{"formula": "SrMg2Ag2", "sg": "I4/mmm", "xc": "PET-OMat-S (machine-learned potential)", "heat of formation [eV atom⁻¹]": -0.26}
{"formula": "zinc-blende InSb", "case": "(110) biaxial strain, ε_∥ = +1.6%, ε_⊥ = 0", "xc": "DFT (r2SCAN)", "⟨d_NN⟩ [Å]": 2.865, "minimum first-shell distance around Sb [Å]": 2.865, "longest Sb–neighbour distance in the first coordination sphere [Å]": 2.876}
{"formula": "C18H15BrF3NO", "sg": "P1", "xc": "rVV10", "remark": "doubtful: the cell isn't fully relaxed", "effective mass of electrons [m₀]": 2.16}
{"formula": "LaIr3Ni2", "sg": "P6/mmm", "xc": "DFT (r2SCAN)", "atomic volume [Å3/atom]": 16.2}
{"formula": "CrMn2Co", "sg": "Fm-3m", "xc": "DFT-PBEsol", "remark": "doubtful", "calculated energy band gap [eV]": 0.00}
{"formula": "Cd2InVAs4", "sg": "I-4", "xc": "DFT-PBEsol", "atomic volume [Å3/atom]": 25.8}
{"formula": "LaNi2TaO6", "sg": "R3", "xc": "DFT (r2SCAN)", "atomic volume [Å3/atom]": 11.7}
{"formula": "KLiCrO4", "sg": "I-4", "xc": "DFT (r2SCAN)", "heat of formation [eV atom⁻¹]": -2.07}
{"formula": "CoPSe", "sg": "P21/c", "xc": "SOGGA11", "atomic volume [Å3/atom]": 14.8}
{"formula": "BaMgC2N4", "sg": "R-3m", "xc": "DFT-PBEsol", "elastic constant C11 [GPa]": 57.72, "elastic constant C12 [GPa]": 48.54, "elastic constant C13 [GPa]": 58.31, "elastic constant C33 [GPa]": 231.5, "elastic constant C44 [GPa]": 6.20}
{"formula": "KCN", "sg": "Cc", "case": "at 2 GPa", "xc": "DFT-PBEsol", "relative volume variation [%]": -10.02}
{"formula": "YHf3N4", "sg": "P63/mmc", "xc": "hybrid DFT (HSE06)", "heat of formation [eV atom⁻¹]": -1.79}
{"formula": "YPtAlGe", "sg": "Cmcm", "xc": "DFT (r2SCAN)", "DOS within ~0.2 eV of E_F [states/eV per atom]": 0.519}
{"formula": "Ti4MoSi3", "sg": "Cmmm", "xc": "DFT (r2SCAN)", "cell parameter a [Å]": 5.644, "lattice parameter b [Å]": 11.64, "lattice parameter c [Å]": 3.596, "D_calc [g/cm3]": 5.226, "⟨d_NN⟩ [Å]": 2.667, "minimum first-shell distance around Si [Å]": 2.646}
{"formula": "BiSbSe3", "sg": "C2/m", "xc": "PET-OMAD-S (machine-learned potential)", "remark": "doubtful: it relaxed to a cell whose proportions differ from the given one's by over 8%", "bulk modulus B_0 [GPa]": 26}
{"formula": "CuNi2In", "sg": "I-4m2", "xc": "DFT (r2SCAN)", "atomic volume [Å3/atom]": 13.0}
{"formula": "Na4BaAs2", "sg": "R-3m", "case": "(10-10) biaxial strain, ε_∥ = +3%, ε_⊥ = 0", "xc": "GLLB-SC", "calculated energy band gap [eV]": 1.80}
{"formula": "Cu3PSe4", "sg": "I-42m", "xc": "DFT (r2SCAN)", "remark": "without LO-TO splitting", "highest Γ-point phonon frequency [cm⁻¹]": 355}
{"formula": "Li2SnGeSe4", "sg": "Cm", "case": "on the lattice of Li2SnGeS4", "xc": "hybrid DFT (HSE06)", "calculated energy band gap [eV]": 1.40}
{"formula": "TiVPb2S8", "sg": "P-3m1", "xc": "DFT (r2SCAN)", "magnetic moment [Bohr magnetons per atom]": 0.08}
{"formula": "coesite (SiO2)", "case": "(100) biaxial strain, ε = +2%", "xc": "MVS", "calculated energy band gap [eV]": 6.79, "experiment": "unstrained SiO2 (hexagonal, P3121): band gap = 8.9 eV (direct)"}
{"formula": "LiYbAg2Sb2", "sg": "P-3m1", "case": "(0001) biaxial strain, ε = -3%", "xc": "hybrid DFT (HSE06)", "DOS within ~0.2 eV of E_F [states/eV per atom]": 0.327}
{"formula": "TiNb2", "sg": "Cmcm", "case": "+1% biaxial strain in the (100) plane", "xc": "DFT (r2SCAN)", "longest Ti–neighbour distance in the first coordination sphere [Å]": 3.303, "lattice strain perpendicular to the (100) planes [%]": -1.173}
{"formula": "YSc2Se3", "sg": "P-3m1", "xc": "MACE-MPA-0 (machine-learned potential)", "elastic constant C44 [GPa]": 59.77, "Poisson's ratio from the Hill-averaged bulk and shear moduli": 0.282, "isotropic aggregate V_P [km/s]": 4.756, "transverse sound velocity v_t of the polycrystalline aggregate [km/s]": 2.622, "Debye characteristic temperature from elastic data [K]": 312.1}
{"formula": "Nb3W3Ga2", "sg": "R32", "case": "+1.5% biaxial strain in the (11-20) plane", "xc": "CHGNet 0.3.0 (machine-learned potential)", "atomic volume [Å3/atom]": 16.9}
{"formula": "Ag3TlZrS4", "sg": "P-43m", "case": "(001) biaxial strain, ε = +0.5%", "xc": "DFT-PBEsol", "remark": "doubtful", "effective mass of electrons [m₀]": 0.60}
{"formula": "C18Cl12", "sg": "C2/c", "xc": "rVV10", "bulk modulus B_0 [GPa]": 10}
{"formula": "Y2WMoSi2C", "sg": "Cm", "xc": "SevenNet-0 (machine-learned potential)", "atomic volume [Å3/atom]": 17.7}
{"formula": "Cu3Sn", "sg": "P63/mmc", "case": "+1.5% shear strain between [0001] and [11-20]", "xc": "DFT (r2SCAN)", "remark": "doubtful", "DOS within ~0.2 eV of E_F [states/eV per atom]": 0.279}
{"formula": "Fe2PdPtTe8", "sg": "C2/m", "xc": "optB86b-vdW", "DOS within ~0.4 eV of E_F [states/eV per atom]": 0.727, "degree of spin polarisation around E_F [%]": -33.44, "maximum atom-resolved spin moment [μ_B]": 0.772}
{"formula": "Mn5Fe4Pd", "sg": "P4/mmm", "xc": "PBEsol+SOC", "magnetic moment [Bohr magnetons per atom]": 1.68}
{"formula": "AgCd2GaSe4", "sg": "Pm", "xc": "LAK", "heat of formation [eV atom⁻¹]": -0.63}